compound  space group  system  method  r2SCAN Boltzmann-transport lattice thermal conductivity κ$_{l}$ along the best-conducting direction at room temperature [W/mK]  mean κ$_{lat}$ at room temperature with no phonon–isotope scattering (r2SCAN phonon BTE) [W/mK]  four-phonon scattering rate of heat-carrying phonons normalized to their total rate at room temperature (Boltzmann equation, r2SCAN functional) [%]  thermal-conductivity-weighted median phonon mean free path at room temperature from r2SCAN BTE calculations [nm]  a-axis lattice thermal conductivity at room temperature (r2SCAN, phonon BTE) [W/mK]  BTE-calculated b-direction phonon thermal conductivity κ$_{ph}$ at room temperature in r2SCAN [W/mK]
In1 K3 P2  Ibam  temperature: 300  r²SCAN+rVV10  1.31  1.16  14.0  14.2  1.04  1.12